{"formula": "gas-phase dissociation ZnMe(StBu) → ZnMe + StBu", "xc": "ωB97M-V//ωB97X-D3(BJ)", "remark": "not checked against measurements", "bond dissociation energy at 0 K [eV]": 3.50}
{"formula": "the gas-phase dissociation TiF4(py) → TiF4 + pyridine", "case": "py: pyridine", "xc": "B2GP-PLYP-D3(BJ)//ωB97X-D3(BJ)", "remark": "not checked against measurements", "bond dissociation energy at 0 K [eV]": 0.90}
{"formula": "gas-phase dissociation PH2(tBu) → PH(tBu) + H", "xc": "CCSD(T)//ωB97X-D3(BJ)", "remark": "not checked against measurements", "bond dissociation energy at 0 K [eV]": 3.45}
{"formula": "removal of one fluorine atom from an isolated WOF₂ molecule to leave WOF", "xc": "PBE0-D3(BJ)//ωB97X-D3(BJ)", "remark": "not checked against measurements", "bond dissociation energy at 0 K [eV]": 5.88}
{"formula": "the gas-phase dissociation CuHF → CuF + H", "xc": "r2SCAN-D4//ωB97X-D3(BJ)", "remark": "not checked against measurements", "bond dissociation energy at 0 K [eV]": 2.12}
{"formula": "the gas-phase dissociation Pd(PMe3) → Pd + PMe3", "xc": "r2SCAN-D4//ωB97X-D3(BJ)", "remark": "not checked against measurements", "bond dissociation energy at 0 K [eV]": 2.48}
{"formula": "gas-phase dissociation HfCpF → HfF + Cp", "xc": "r2SCAN-D4//ωB97X-D3(BJ)", "remark": "not checked against measurements", "bond dissociation energy at 0 K [eV]": 4.38}
{"formula": "reaction ZrO(OH)₂(g) → ZrO(OH)(g) + OH(g)", "xc": "ωB97M-V//ωB97X-D3(BJ)", "remark": "not checked against measurements", "bond dissociation energy at 0 K [eV]": 5.31}
{"formula": "the gas-phase dissociation MoCl2Br2 → MoClBr2 + Cl", "xc": "r2SCAN-D4//ωB97X-D3(BJ)", "remark": "not checked against measurements", "bond dissociation energy at 0 K [eV]": 3.69}
{"formula": "gas-phase dissociation Mg(NMe2) → Mg + NMe2", "xc": "CCSD(T)//ωB97X-D3(BJ)", "remark": "not checked against measurements", "bond dissociation energy at 0 K [eV]": 1.31}
{"formula": "gas-phase dissociation Si(OH)2(OMe) → Si(OH)2 + OCH3", "xc": "B2GP-PLYP-D3(BJ)//ωB97X-D3(BJ)", "remark": "not checked against measurements", "bond dissociation energy at 0 K [eV]": 2.89}
{"formula": "removal of one fluorine atom from an isolated SnHF₂ molecule to leave SnHF", "xc": "CCSD(T)//ωB97X-D3(BJ)", "remark": "not checked against measurements", "bond dissociation energy at 0 K [eV]": 3.48}
{"formula": "removal of one oxygen atom from an isolated IrO₂Cl₂ molecule to leave IrOCl₂", "xc": "r2SCAN-D4//ωB97X-D3(BJ)", "remark": "not checked against measurements", "bond dissociation energy at 0 K [eV]": 3.64}
{"formula": "removal of one chlorine atom from an isolated SiCl₂(CO) molecule to leave SiCl(CO)", "xc": "B2GP-PLYP-D3(BJ)//ωB97X-D3(BJ)", "remark": "not checked against measurements", "bond dissociation energy at 0 K [eV]": 3.78}
{"formula": "gas-phase diatomic TaF dissociating to Ta + F", "xc": "CCSD(T)//ωB97X-D3(BJ)", "remark": "not checked against measurements; includes a large, rough spin-orbit shift; spin-contaminated; an atom's spin-orbit lowering may be too small", "bond dissociation energy at 0 K [eV]": 6.00}
{"formula": "gas-phase dissociation SbH2(SMe) → SbH2 + SMe", "xc": "B2GP-PLYP-D3(BJ)//ωB97X-D3(BJ)", "remark": "not checked against measurements", "bond dissociation energy at 0 K [eV]": 2.34}
{"formula": "gas-phase dissociation InMe2Cl → InMeCl + CH3", "xc": "ωB97M-V//ωB97X-D3(BJ)", "remark": "not checked against measurements", "bond dissociation energy at 0 K [eV]": 2.70}
{"formula": "gas-phase dissociation c-C4H6F2 → C4H5F2 (SMILES FC1(F)[CH]CC1) + H", "case": "parent molecule: 1,1-difluorocyclobutane", "xc": "ωB97M-V//ωB97X-D3(BJ)", "remark": "not checked against measurements", "bond dissociation energy at 0 K [eV]": 4.29}
{"formula": "reaction Sc(SH)₂(g) → Sc(SH)(g) + SH(g)", "xc": "ωB97M-V//ωB97X-D3(BJ)", "remark": "not checked against measurements; a ground state's spin is unsure; spin-contaminated", "bond dissociation energy at 0 K [eV]": 3.74}
{"formula": "gas-phase dissociation ZrCp(NH2) → Zr(NH2) + Cp", "xc": "B2GP-PLYP-D3(BJ)//ωB97X-D3(BJ)", "remark": "not checked against measurements; a ground state's spin is unsure; spin-contaminated", "bond dissociation energy at 0 K [eV]": 4.69}
{"formula": "gas-phase dissociation PEt3 → PEt2 + C2H5", "xc": "ωB97M-V//ωB97X-D3(BJ)", "remark": "not checked against measurements", "bond dissociation energy at 0 K [eV]": 3.03}
{"formula": "gas-phase dissociation Sn(OH)(dmamp) → Sn(OH) + dmamp", "case": "dmamp: 1-dimethylamino-2-methyl-2-propoxo", "xc": "PBE0-D3(BJ)//ωB97X-D3(BJ)", "remark": "not checked against measurements", "bond dissociation energy at 0 K [eV]": 3.96}
{"formula": "the gas-phase dissociation SiH2(OMe) → SiH2 + OCH3", "xc": "PBE0-D3(BJ)//ωB97X-D3(BJ)", "remark": "not checked against measurements", "bond dissociation energy at 0 K [eV]": 3.72}
{"formula": "gas-phase dissociation Hdmamp → dmamp + H", "case": "parent molecule: 1-dimethylamino-2-methyl-2-propanol, dmamp: 1-dimethylamino-2-methyl-2-propoxyl radical", "xc": "ωB97M-V//ωB97X-D3(BJ)", "remark": "not checked against measurements", "bond dissociation energy at 0 K [eV]": 4.46}